formula; space group; case; theory; remark; result
InAlAs2 (110) with a Sr overlayer; -; -; r2SCAN with HSE06 band edges; "this method failed a lab check: a barrier's change between two contacts on one III–V crystal; this method failed a lab check: a barrier's change between two nitrides or other such compounds on Si or Ge"; "n-type barrier height 0.18 eV; p-type barrier height 1.18 eV"
Fe4Ga; I4/m; -; r2SCAN + SOC; -; "magnetic anisotropy constant K -0.73 MJ/m³; magnetocrystalline anisotropy (MCA) -0.069 meV per magnetic atom"
MnSeS; C2/m; -; r2SCAN + SOC; -; "magnetocrystalline anisotropy (MCA) 0.087 meV per magnetic atom; μ₀H_K 1.0 T"
cubic double perovskite Ba2YTaO6; -; Ba on the Y site, defect formation energy minimized over growth conditions; r2SCAN with HSE06 band edges; "further charges may be stable; The perfect crystal gains by a distortion that a defect or a carrier set off in another calculation, so it is probably unstable at 0 K, and these numbers are for the undistorted form"; "ΔE_f(q = 0) with the Fermi energy at the VBM 1.92 eV; ΔE_f(q = -1) with the Fermi energy at the VBM 2.98 eV"
Zr2CuGe4; Cmcm; free carriers (electrons); r2SCAN + SOC; The undoped crystal's own electrons and holes change the coefficient by 10 μV/K or more up to 10²⁰ per cm³ at 300 K, up to 10²¹ at 600 K and up to 10²¹ at 900 K, and the second set's often at heavier doping and lower temperature too. Those values, of which some even have their sign reversed, hang on the overlap, and on giving electrons and holes the same relaxation time; "thermopower at 600 K for a doping level of 1e+18 cm⁻³ 9 μV/K; thermopower at 600 K for a doping level of 1e+19 cm⁻³ 9 μV/K; thermopower at 600 K for a doping level of 1e+20 cm⁻³ 10 μV/K; thermopower at 600 K for a doping level of 1e+21 cm⁻³ 14 μV/K"
Ba4IrPd; C2/c; -; r2SCAN+rVV10; -; E_f -0.27 eV per atom
Ti6Pd5Sb; Cmmm; -; r²SCAN; -; "Neel temperature 149 K; magnetic transition temperature (MFA) 307 K"
Rb3Bi2UTe6; C2/m; -; r2SCAN+rVV10 shifted to the HSE06 gap; -; lowest photon energy with direct absorption coefficient α_dir ≥ 10 μm⁻¹ 3.29 eV
SrAg3Au; Cmcm; -; r²SCAN; -; "electric field gradient V_zz at Au -26.6 ×10²¹ V/m²; gold electric field gradient (EFG) asymmetry parameter 0.00"
Cu2ZnSiSe2S2; Fmm2; mobile holes (h⁺); HSE06 + SOC; -; "thermopower at 600 K for a doping level of 1e+18 cm⁻³ 650 μV/K; thermopower at 600 K for a doping level of 1e+19 cm⁻³ 454 μV/K; thermopower at 600 K for a doping level of 1e+20 cm⁻³ 271 μV/K; thermopower at 600 K for a doping level of 1e+21 cm⁻³ 132 μV/K"
AuSbSe; Pmn21; -; r2SCAN+rVV10; -; "electric field gradient V_zz at Au 16.4 ×10²¹ V/m²; gold electric field gradient (EFG) asymmetry parameter 0.07; magnitude of the Au quadrupole coupling constant 216 MHz; highest NQR transition frequency for Au 108 MHz"
P-4m2 InGaSb2 (001) [zincblende (100)]/I4/mmm Sr2TiO4 (001) heterojunction; -; -; r2SCAN+rVV10 with HSE06 band edges; -; "VBO (film − the substrate) 3.44 eV; CBO (film − the substrate) -0.01 eV"
La2CoIr3P4; P-4m2; -; r2SCAN + SOC; -; "orbital moment per Co atom (M ∥ c) 0.047 Bohr magnetons; Co orbital magnetic moment (spin quantization axis along [110]) 0.048 Bohr magnetons"
Ta3NbAu; P-1; 197Au nuclear gamma resonance (NGR) spectrum; r²SCAN; -; "Mössbauer quadrupole splitting of gold -1.02 mm/s; electric field gradient V_zz at Au -9.39 ×10²¹ V/m²; gold electric field gradient (EFG) asymmetry parameter 0.36"
Cs3LiU2Te6; C2/m; -; HSE06; -; calculated lowest direct bandgap 1.51 eV
Y2Ir2Sn; Immm; -; r²SCAN; -; "electric field gradient V_zz at Ir 23.2 ×10²¹ V/m²; iridium electric field gradient (EFG) asymmetry parameter 0.83; magnitude of the Ir quadrupole coupling constant 458 MHz; highest NQR transition frequency for Ir 254 MHz"
HfIrPtCu; Pmmm; -; r²SCAN; -; "electric field gradient V_zz at Hf -8.82 ×10²¹ V/m²; magnitude of the Hf quadrupole coupling constant 718 MHz; highest NQR transition frequency for Hf 150 MHz; electric field gradient V_zz at Ir 18.9 ×10²¹ V/m²; iridium electric field gradient (EFG) asymmetry parameter 0.71"
Ca2CoAgN; P4/mmm; -; r2SCAN + SOC; -; "magnetic anisotropy constant K -0.35 MJ/m³; magnetocrystalline anisotropy (MCA) -0.20 meV per magnetic atom"
single-layer Bi2Se3/1T-TaS2; -; -; r2SCAN+rVV10; -; sheet-induced vacuum level shift -0.084 eV
BaAg2CrSe4; I222; -; r2SCAN + SOC; -; μ_orb of Se (spins ∥ b) 0.004 Bohr magnetons
Ga2AsP (001) with an InP3 overlayer; -; -; r2SCAN with HSE06 band edges; this method failed its lab check; "n-type barrier height 1.36 eV; p-type barrier height 0.45 eV"
SrFe(CO3)2; P-1; -; r2SCAN+U; -; "electron effective mass at 7° from the b axis 2.3 m_e; conduction-band effective mass 9° off the bc-plane normal 3.7 m_e; effective mass of electrons at an angle of 10° to the crystallographic c axis 4.7 m_e"
La2FeSbO7; Imma; -; r2SCAN + SOC; -; "μ_orb of Fe (spins ∥ b) 0.016 Bohr magnetons; orbital moment per Fe atom (M ∥ c) 0.015 Bohr magnetons"
CaMnO3; I4/mcm; -; r²SCAN; -; asymptotic Curie temperature -234 K